Calculated properties

* orthorhombic Ba2CdS3 (space group Pnma): HSE06 calculated E_g 3.16 eV
* monoclinic Li3Mg2PdO6 (space group C2/m): HSE06 calculated E_g 0.00 eV
* triclinic C10H18N8NiO2 (space group P-1): HSE06 calculated E_g 2.95 eV
* SrRuO3 (space group I4/mcm): HSE06 calculated E_g 0.00 eV; vs experimental value: SrRuO3 (phase not stated): band gap = 0 eV (metallic, no gap)
* monoclinic CsTlSiTe2S (space group C2/m): HSE06 calculated E_g 2.35 eV
* NASICON-type PbTi4(PO4)6: HSE06 calculated E_g 4.55 eV
* rhombohedral Ge3As2Se6 (space group R-3m): GW (G0W0@r²SCAN) calculated E_g 0.51 eV
* monoclinic Eu2Pd2In (space group C2/c): r²SCAN calculated E_g 0.00 eV
* trigonal MgNbTeO6 (space group P-31c): HSE06 calculated E_g 0.55 eV
* rhombohedral CsRb4K3F8 (space group R-3m): HSE06 calculated E_g 7.43 eV
* monoclinic ordered Sr0.5Ca1.5Pd (space group C2/m): r²SCAN+rVV10 calculated E_g 0.00 eV
* tetragonal ScMgRh4Al2 (space group P4/mmm): r²SCAN calculated E_g 0.00 eV
* TiGeVO6 (space group P42nm): HSE06 calculated E_g 3.04 eV
* triclinic Na2BaWF8 (space group P-1): HSE06 calculated E_g 2.33 eV
* TlSrFe2Br8 (space group P1): HSE06 calculated E_g 1.49 eV
* orthorhombic Mn2Rh3Si (space group Cmmm): r²SCAN calculated E_g 0.00 eV
* trigonal Rb2MoF6 (space group P-3m1): HSE06 calculated E_g 2.17 eV
* orthorhombic CuMnCrS4 (space group Imma): HSE06 calculated E_g 0.00 eV
* orthorhombic Hf3Ir5 (space group Cmmm): r²SCAN calculated E_g 0.00 eV
* BaLaMnN4 (space group P21/m): HSE06 calculated E_g 2.06 eV
* monoclinic Cs2RbGe2Cl7 (space group C2/m): HSE06 calculated E_g 2.57 eV
* cubic Pt2ZrGa (space group Fm-3m): r²SCAN calculated E_g 0.00 eV
* monoclinic C3H9ClN2O2 (space group P2_1): HSE06 calculated E_g 6.64 eV
* hexagonal WSi2 (space group P6222): GW (G0W0@HSE06) calculated E_g 0.31 eV; vs experimental value: WSi2 (hexagonal, P6222): band gap = 0.4 eV (film, thermal gap from intrinsic region above 800 K, metastable phase, sheet resistivity vs temperature)